{"compound": "AgRbO2", "space_group": "Pmmm", "method": "N12", "volume per atom [Å³/atom]": 17}
{"compound": "AgLaAs", "space_group": "P-6m2", "method": "LDA", "density of states within about 0.2 eV of the Fermi energy [states/eV per atom]": 0.781, "average Fermi velocity [10⁵ m/s]": 3.234}
{"compound": "Sn2CuAuPt4", "space_group": "Amm2", "method": "GGA-PBEsol", "density of states within about 0.2 eV of the Fermi energy [states/eV per atom]": 0.366}
{"compound": "BiZrTi", "space_group": "I4/mmm", "method": "HSE", "volume per atom [Å³/atom]": 22}
{"compound": "Ga2RuV5", "space_group": "P-4m2", "method": "r²SCAN", "ΔH_f [eV per atom]": -0.4}
{"compound": "Hg2KBSe2S2", "space_group": "Pmn21", "method": "HSE", "remark": "doubtful", "calculated E_g (direct) [eV]": 1.007}
{"compound": "In6Ir", "space_group": "P4/mmm", "system": "(110) in-plane biaxial strain of +3%, no out-of-plane cell relaxation", "method": "GGA-PBEsol", "lowest q = 0 optical phonon frequency ν_opt (minus sign if imaginary) [1/cm]": 18.14}
{"compound": "Mo2WTaS8", "space_group": "P3m1", "system": "+0.5% (0001) biaxial strain", "method": "rVV10", "density of states within about 0.4 eV of the Fermi energy [states/eV per atom]": 0.192, "energy relative to the unstrained structure [meV per atom]": 0.717, "half-trace of the in-plane stress tensor (compression negative) [GPa]": 1.259}